DFT results

Within PBE, NbV2In (space group Ama2) is found to have a theoretical band gap of 0.0 eV.